Simulation summary

crystal	space group	method	remark	result
tetragonal PbGeP2	I-42d, no. 122	LDA	-	density of electronic states g(E) within roughly 0.4 eV on either side of the Fermi level 0.118 states/eV per atom
tetragonal HfTaGa	P4/nmm, no. 129	r2SCAN	doubtful	density of electronic states g(E) within roughly 0.4 eV on either side of the Fermi level 0.647 states/eV per atom
orthorhombic RuPdO4	Cmmm, no. 65	optB86b-vdW	-	density of electronic states g(E) within roughly 0.4 eV on either side of the Fermi level 0.618 states/eV per atom
tetragonal Lu3Ru2In	P4/mmm, no. 123	PBEsol	-	density of electronic states g(E) within roughly 0.4 eV on either side of the Fermi level 0.504 states/eV per atom; largest normal-mode wavenumber at the simulation cell's Brillouin-zone center 167.6 cm⁻¹
CaLaPb6	Fm-3m	PBEsol	-	density of electronic states g(E) within roughly 0.4 eV on either side of the Fermi level 0.509 states/eV per atom; Voigt–Reuss–Hill shear modulus 20.19 GPa; Young's modulus (Voigt–Reuss–Hill average) 53.31 GPa; largest normal-mode wavenumber at the simulation cell's Brillouin-zone center 152.3 cm⁻¹; Hill-averaged Poisson ratio 0.320; polycrystalline longitudinal elastic wave velocity vl 2.735 km/s
rhombohedral In3B4P4As3	R3m, no. 160	r2SCAN	-	density of electronic states g(E) within roughly 0.4 eV on either side of the Fermi level 0.257 states/eV per atom
orthorhombic ZrFe3Co2	Imm2, no. 44	LDA	-	density of electronic states g(E) within roughly 0.4 eV on either side of the Fermi level 1.248 states/eV per atom; DOS spin polarization near EF -26.67 %; maximum spin magnetic moment on a single atom 2.569 μB
orthorhombic Nb3V2	Fmmm, no. 69	r2SCAN	doubtful: it relaxed to a cell whose proportions differ from the given one's by over 8%	density of electronic states g(E) within roughly 0.4 eV on either side of the Fermi level 1.408 states/eV per atom; largest normal-mode wavenumber at the simulation cell's Brillouin-zone center 238.4 cm⁻¹